Computed values

r2SCAN run on non-crystalline InGaZnO4, O atom (bonded to 1 Ga and 2 Zn; 3.84 Å from the defect) at an O vacancy holding two H (charge +2; as one H on metal and a hydroxyl; the missing O was bonded to 2 In and 1 Zn; nearest metals In at 2.0 Å, In at 2.3 Å, Zn at 2.7 Å, Ga at 3.4 Å and Ga at 3.6 Å) (remark: such values missed their lab check; a learned potential made the glass; the structure isn't a minimum in HSE06) finished: NQCC C_Q for ¹⁷O = 4.63 MHz, EFG asymmetry parameter η = 0.14
ωB97M-V//ωB97X-D3(BJ) run on gas-phase electron-impact dissociative ionization e + CF3CH2 → CF3⁺ + CH2 + 2e, parent molecule: 2,2,2-trifluoroethyl radical (remark: not checked against measurements) finished: thermodynamic threshold (T = 0 K) = 13.56 eV
harmonic transition-state theory on optB88-vdW//rev-vdW-DF2 run on loss of a C atom from CCO* to the Mo(111) surface, leaving CO* + C* (remark: the same calculation in rev-vdW-DF2 missed its lab check on barriers) finished: log10(k_f/s⁻¹) at 200 °C = 6.2, log10(k_f/s⁻¹) at 300 °C = 7.4, log10(k_f/s⁻¹) at 400 °C = 8.3, log₁₀(k_−1/s⁻¹), reverse step, per site with θ = 1 for each reacting adsorbate, T = 300 °C = 11.2
DD-PBE0 on HSE06 geometries run on m-zirconium oxide, F(O)–H(i), charge state +1, total spin 1/2, O site with CN = 3 (avg. O–Zr 2.09 Å), point group ≈ C1 (remark: this charge is never the stable one) finished: N↑ − N↓ summed over all F atoms = 0.01 electrons, N↑ − N↓ summed over all H atoms = 0.01 electrons, N↑ − N↓ summed over all O atoms = 0.31 electrons, N↑ − N↓ summed over all Zr atoms = 0.67 electrons
ωB97M-V/SMD//B3LYP-D4 run on the intermediate in the aqueous cleavage of the In-Sb bond of InCl2(H2O)-SbH2 (a cluster model of InSb) by OH⁻, 3 further explicit waters, etchant at 1 mol/L, hydrolysis; at this point: with the bond broken and no new group other than water on the metal finished: In(central)–Sb(leaving) Wiberg index = 0.05, IAO-derived charge of the indium center = 1.31 e, q_IAO(leaving Sb) = -0.52 e
LDA run on wurtzite Al0.75Sc0.25N co-doped with Mg on 4.17% of cation sites and O on 4.17% of anion sites, zero stress, one Al34Sc12Mg2N46O2 special quasirandom structure (SQS) (remark: the same calculation in r2SCAN+rVV10 missed its lab check) finished: ε_∞ perpendicular to c = 5.10, ε_zz^∞ (z ∥ c) = 5.33
r²SCAN+rVV10 run on Hf0.25Zr0.75O2 (Pca2₁) doped with Ge at 6.25% of the cation sublattice, cell relaxed to zero stress, single Zr23Hf7Ge2O64 SQS, all units switched together through Pbcm, oxygen penetrating the cation planes (remark: not checked against measurements) finished: activation barrier for ferroelectric switching = 150.7 meV per formula unit, total energy change on polarization reversal with the dopant configuration frozen = 0.2 meV per formula unit, half of the polarisation reversal 2P_s along the c-axis = 77.2 μC cm⁻²
r²SCAN ΔSCF run on monoclinic hafnium dioxide (P2_1/c, no. 14), point defect Au(Hf), charge -3, atom: O with 3 Hf at 2.04 to 2.15 Å, 2.4 Å from the defect (remark: such values missed their lab check) finished: O 1s core-level shift relative to the same site in the perfect crystal = -1.36 eV, O 1s BE shift referenced to the mean over O sites in the pristine host = -1.11 eV, O 1s BE shift due to initial-state effects, relative to the same lattice site in the pristine bulk = -1.32 eV, core-hole screening component of the oxygen 1s XPS chemical shift vs. the same crystallographic site in the defect-free crystal = -0.04 eV
transition-state theory on HSE06-D3(BJ)//r²SCAN+rVV10 run on hydroxylated α-cristobalite SiO2(101) with 4.9 single silanols per nm², reaction O-Si(nPr)Cl2* + H2O → O-Si(nPr)Cl(OH)* + HCl (co-reactant's ligand exchange; following O-H* + Si(nPr)Cl3 → O-Si(nPr)Cl2* + HCl; the grafted Si is bonded to one O of the surface), 1.63 nm² surface cell (remark: r2SCAN+rVV10 missed its lab check on barriers) finished: log10 of the surface reaction rate constant in s⁻¹, starting from the adsorbed state, at 300 °C = 6.0, log10 of the surface reaction rate constant in s⁻¹, starting from the adsorbed state, at 400 °C = 6.8
HSE06 run on extra H atom at an interstitial site near the amorphous HfO2/amorphous In3GaZn2O8 interface, d = 3.0 Å from interface 1 into a-In3GaZn2O8, bonding: 1 O (q = +1), 2 O (q = -1) (remark: one site in one model) finished: total spin moment in charge state 0 = 1 μB, Q(H) from IAO analysis, charge state 0 = 0.05 e, Hirshfeld spin population of the most spin-polarized atom, H, charge state 0 = 0.60 μB
PBEsol run on a single Ti adatom on monolayer WSe2, unreacted with the surface (remark: the same calculation in r2SCAN+rVV10 missed its lab check) finished: −E_ads, relative to the free atom (positive for stable adsorption) = 2.10 eV
HSE06 run on N on O's site in amorphous In-Ga-Zn oxide (In:Ga:Zn = 1:3:2), at an O site originally bonded to Ga at 1.86 Å, Ga at 1.87 Å, Ga at 2.19 Å, In at 2.30 Å (remark: a learned potential made the glass; not checked against measurements, and a related check on crystals missed; a single hole may be bound too weakly; one site in one model; includes a lasting rearrangement of the glass) finished: trap depth E_c − E_t (1+/0) = 0.67 eV, trap level E_t − E_v (1+/0) = 2.10 eV
transition-state theory on optB88-vdW//r²SCAN+rVV10 run on F-terminated amorphous Al2O3 (7.2 F nm⁻²), reaction MoF6 → MoF5* + F*, surface cell area 1.11 nm², p = 10 Pa (remark: r2SCAN+rVV10 missed its lab check on sticking probabilities; a lower, reacted state exists; one patch of a glass that a learned potential made; the slab has a lower form) finished: common logarithm of the rate coefficient for the reverse process (per second) at 250 °C = 11.0
r²SCAN ΔSCF on r²SCAN+rVV10 geometries run on clean, distorted cubic TaN(100) surface, Mo atom (bonded to 6 F, and to N of the surface) of intact adsorbed MoF6, θ = 0.65 nm⁻² (remark: not checked against measurements; the thin slab distorts; the surface is metastable, as it has a lower form; the slab is probably too thin, so it may be 0.4 eV off; at best metastable, as a reacted form is lower; less sure for a transition metal in a compound) finished: Mo 3d5/2 chemical shift from molybdenum bonded to 6 F in the free MoF6 molecule, vacuum-referenced by adding the adsorbate-free surface's work function = -10.30 eV, initial-state Mo 3d5/2 CLS vs Mo bonded to 6 F in MoF6(g), after adding Φ of the adsorbate-free surface = -6.01 eV, screening contribution to the Mo 3d5/2 binding energy shift with respect to Mo bound to 6 F in gaseous MoF6, with the work function of the adsorbate-free surface added = -4.29 eV
ωB97X-D3(BJ) run on gaseous SeH(NMe2)⁺, doublet, cation of: (dimethylamido)hydridoselenium finished: Hirshfeld partial charge on selenium = 0.42 e, Hirshfeld charge on the terminal H atom bonded to the central Se = 0.10 e, partial charge of the N(CH₃)₂ ligand by Hirshfeld partitioning = 0.47 e, Hirshfeld ρ_s(Se) = 0.39, spin population (Hirshfeld) of the terminal hydrogen attached to the central selenium = 0.01, Hirshfeld spin density on the NMe2 ligand = 0.60
HSE06 on r²SCAN geometries (VASP) run on cubic silicon (Fd-3m, no. 227), substitutional S solute on the Si site at a coherent (111) twin boundary, q = 0, with respect to the same defect in the bulk (remark: not checked against measurements) finished: site energy at 1.2 Å from the fault center (hexagonal stacking) = 0.019 eV, E_seg (cubic stacking, 2.0 Å from the fault midplane) = -0.150 eV
r²SCAN+rVV10 run on H-terminated Si0.5Ge0.5(100)-(2×1) with one H per dimer atom, etch step (*Ge)2(*SiH)GeH + NF2(g) → (*Ge)2(*SiH)Ge• + NHF2(g) (NF2• taking H), 1.22 nm² surface cell (remark: one random arrangement of the alloy) finished: ZPE correction to the activation energy from the adsorbed state = -0.05 eV, transition-state ZPVE relative to that of the separated reactants = -0.03 eV, ΔZPE for reactant adsorption = 0.02 eV, ZPE correction to the reaction energy (separated reactants → separated products) = 0.16 eV
r2SCAN run on polar orthorhombic ZrO2 (space group 29) with cation-site Mg at 3.12% and compensating O vacancies on 1.56% of the O sublattice, epitaxially strained to the (001) plane of the polar phase at +1% biaxial strain, in its own lowest-energy orientation, single Zr31MgO63 SQS (remark: not checked against measurements) finished: energy above the polar Pca2_1 film = -5.2 meV per formula unit
r2SCAN run on amorphous In-Ga-Zn oxide (In:Ga:Zn = 5:1:3), O atom (neighbours Zn at 1.87 Å (which has 3 O), Zn at 2.01 Å (4 O), In at 2.16 Å (5 O), In at 2.34 Å (6 O); 3.56 Å from the defect) at an O vacancy (charge +1; the missing O was bonded to 2 In, 1 Ga and 1 Zn; nearest metals Ga at 1.8 Å, Zn at 2.0 Å, In at 2.5 Å, In at 3.0 Å and Ga at 3.5 Å) (remark: a learned potential made the glass; this form is never the stable one in HSE06) finished: local s spin magnetization inside the PAW sphere = 0.003 electrons, on-site p spin magnetisation within the PAW radius = 0.062 electrons
HSE06 run on beta-gallia, point defect Zn(i) (remark: a further charge may be stable; a lower state may be missing; this method missed its lab check) finished: max. stable charge state q = 2 e, lowest stable defect charge state = 0.00 e
r²SCAN-D4//PBE0-D3(BJ) run on gas-phase reaction MoO2Cl2 + H2O → MoO2Cl(OH) + HCl (remark: not checked against measurements) finished: ΔH_rxn at 298 K = 23.4 kJ/mol
rev-vdW-DF2 run on Ge(100)-(2×1) with coadsorbed OH and H (one pair per dimer, all OH along one edge of the dimer row), band of the C-C stretch of CH3 bonded to C (mixed with the N-C stretch of CH3 bonded to N; rock of CH3 bonded to C; the lower in wavenumber of 2 such; one mode per cell) at the reacting site after the step O-H* + Hf(NEtMe)4 → O-Hf(NEtMe)3* + HNEtMe, cell area 1.3 nm² (remark: not checked against measurements; the product may have lower forms) finished: IR band intensity per simulation cell (electric field along the surface normal) = 4.8 km/mol
r2SCAN run on 3C-SiC (F-43m), interstitial Pd finished: shortest Pd–C separation, defect charge +2 = 1.88 Å, shortest Pd–C separation, defect charge +1 = 1.98 Å, shortest Pd–C separation, defect charge 0 = 2.08 Å
scalar-relativistic r²SCAN run on an isolated pair of neutral Al and Nb atoms, lowest electronic state found, the interaction energy over the bare nuclei's repulsion (remark: not checked against measurements) finished: screening function at r = 1.8 Å = 0.000608, screening function at r = 2 Å = 2.48e-05, screening function at r = 2.2 Å = -0.000411, screening function at r = 2.4 Å = -0.000647
r²SCAN+rVV10 run on amorphous Si44N62H26 (a model of SiN:H at 20 at.% H concentration), one H2O molecule, saddle point at one cell's diffusion bottleneck, centred 0.62 Å from the closest atom of the pristine glass, with a shortest contact of 1.40 Å (H–H) (remark: the glass is a bond-switching model; for the intact gas, which may also react with the glass) finished: highest harmonic vibrational wavenumber of the guest in the rigid glass = 3510 cm^-1, 2nd highest harmonic normal-mode frequency of the gas species with the glass network fixed = 3400 cm^-1, harmonic vibrational frequency of the guest's 3rd highest mode with the glass atoms frozen = 1560 cm^-1, harmonic vibrational frequency of the guest's 4th highest mode with the glass atoms frozen = 750 cm^-1, harmonic vibrational frequency of the guest's 5th highest mode with the glass atoms frozen = 700 cm^-1, harmonic vibrational frequency of the guest's 6th highest mode with the glass atoms frozen = 350 cm^-1
rev-vdW-DF2 run on adsorbate-free W(110) surface, ordered monolayer of the carboxylic acid C19H38O2 (R-COOH → RCOO* + ½ H2, R = octadecyl), Γ = 4.72 molecules nm⁻², 1/cell (remark: this kind of calculation missed its lab check; such changes were mostly too negative) finished: ΔΦ = -2.22 eV
LDA on r²SCAN+rVV10 geometries run on substrate-free Hf0.5Zr0.5O2 film 3 cation layers thick, cut parallel to the (110) plane of the monoclinic P21/c crystal, Hf planes alternating with Zr planes, no capping or adsorbates (remark: not checked against measurements) finished: energy of the parent bulk crystal relative to the bulk monoclinic (P21/c) phase = 0.3 meV per cation
transition-state theory with Eckart tunneling on r²SCAN-D4//ωB97X-D3(BJ) run on gas-phase reaction NH3 + SiH(OSiH3)3 → H2 + Si(NH2)(OSiH3)3, second reactant: a molecular model of a hydride; surface modeled: silica (remark: not checked against measurements) finished: log10 k at 100 °C (high-pressure limit, k in cm³ molecule⁻¹ s⁻¹) = -32.2, log10 k at 200 °C (high-pressure limit, k in cm³ molecule⁻¹ s⁻¹) = -28.3, log10 k at 300 °C (high-pressure limit, k in cm³ molecule⁻¹ s⁻¹) = -25.7, log10 k at 400 °C (high-pressure limit, k in cm³ molecule⁻¹ s⁻¹) = -23.9
r²SCAN ΔSCF run on amorphous In2O3, O atom (of a hydroxyl; neighbours In at 2.24 Å (which has 6 O), In at 2.26 Å (6 O), In at 2.27 Å (6 O); H at 0.996 Å; 1.0 Å from the defect) at interstitial H (charge -1; as a hydroxyl; nearest metals In at 2.9 Å, In at 2.9 Å, In at 2.9 Å, In at 3.0 Å and In at 3.0 Å) (remark: a learned potential made the glass; it may ionize in a larger cell; metals trap two of the electrons, and in HSE06 such forms are almost never as stable as charge +1; includes a lasting rearrangement of the glass; without the cell's charged background, about 0.2 eV higher per unit of positive charge) finished: O 1s binding energy relative to the average for oxygen in the defect-free film = 1.76 eV
transition-state theory on r²SCAN+rVV10 run on isolated Ir adatom on one pseudomorphic Ir layer grown on Cu(111) (remark: not checked against measurements; the adatom is partly embedded, or the surface buckles under it; the added element's arrangement is assumed; the prefactor is assumed, and may be tenfold off) finished: atomic exchange rate per path, adatom with surface atom, at 25 °C = 11 s⁻¹, atomic exchange rate per path, adatom with surface atom, at 100 °C = 3100 s⁻¹, atomic exchange rate per path, adatom with surface atom, at 250 °C = 2.2e+06 s⁻¹, atomic exchange rate per path, adatom with surface atom, at 400 °C = 8.6e+07 s⁻¹
HSE06 run on α-stannous oxide, point defect Si(O) (remark: an unsure finite-size correction; a charge may not be stable; this method missed its lab check) finished: trap level E_t − E_v (0/2-) = 0.30 eV, trap depth E_c − E_t (0/2-) = 0.04 eV
HSE06 on r²SCAN geometries run on amorphous In-Ga-Zn oxide (In:Ga:Zn = 10:1:1), O atom (bonded to 3 In; 2.86 Å from the defect) at an O vacancy holding one H (charge +1; as H on metal; the missing O was bonded to 4 In; nearest metals In at 2.2 Å, In at 2.2 Å, In at 2.5 Å, In at 3.1 Å and Zn at 3.4 Å) (remark: such values missed their lab check; a learned potential made the glass) finished: NQCC C_Q for ¹⁷O = 5.10 MHz